Simulation summary

| Compound | Symmetry | Theory | Result |
|---|---|---|---|
| tetragonal HfNb<sub>2</sub>Au | P4mm | r²SCAN | small-sphere absorption in water over the 400–700 nm range 14 μm²/μm³; small-sphere absorption in water over the 700–1350 nm range 4.3 μm²/μm³ |
| trigonal CaBiTeO<sub>6</sub> | P-31c | r²SCAN | bulk-to-shear modulus ratio 2.10; longitudinal sound velocity 4.98 km s⁻¹; v<sub>t</sub> 2.69 km s⁻¹; average elastic wave velocity v<sub>m</sub> 3.00 km s⁻¹; Debye temperature 367 K; κ<sub>ph</sub>,min 0.98 W m⁻¹ K⁻¹ |
| SrCaZnBi2 | Cmc21 | r²SCAN+rVV10 shifted to the HSE06 gap | index of refraction along a at a wavelength of 589 nm 4.59; index of refraction for b-polarized light (589 nm) 4.66; refractive index for 589 nm light polarised parallel to the c-axis 4.55 |
| monoclinic FeNbO<sub>3</sub>F | P2<sub>1</sub>/m | r²SCAN+U | shear modulus of elasticity 48.0 GPa; Young's modulus of elasticity 128 GPa; Poisson's coefficient ν 0.33; mass per unit volume 4.78 g/cm^3; B 115 GPa; universal anisotropy 1.4 |
| tetragonal Ca<sub>2</sub>AgAu<sub>3</sub>Ga<sub>4</sub> | P-4m2 | r²SCAN | density of electronic states at ε<sub>F</sub> 0.39 per eV per atom |
| tetragonal MgTiZn<sub>6</sub> | P4/mmm | r²SCAN | EFG V<sub>zz</sub> (Mg) -0.14 ×10²¹ V/m²; (V<sub>xx</sub> − V<sub>yy</sub>)/V<sub>zz</sub> at the Mg site 0.00; Mg quadrupolar coupling magnitude 0.690 MHz; highest Mg NQR frequency 0.207 MHz; EFG V<sub>zz</sub> (Ti) -0.17 ×10²¹ V/m²; (V<sub>xx</sub> − V<sub>yy</sub>)/V<sub>zz</sub> at the Ti site 0.00 |
| orthorhombic K<sub>3</sub>In<sub>2</sub>P<sub>3</sub> | Cmcm | r²SCAN+rVV10 | volume 29 Å³/atom |
| BaSrZn2O2Se2 | P3m1 | GW (G0W0 from r²SCAN) | calculated min. direct gap 3.63 eV; Z factor at the valence band edge 0.78; quasiparticle renormalization factor Z at the CBM 0.82; calculated electronic band gap E<sub>g</sub> with SOC included 3.53 eV; calculated spin-orbit-corrected direct band-gap energy 3.53 eV |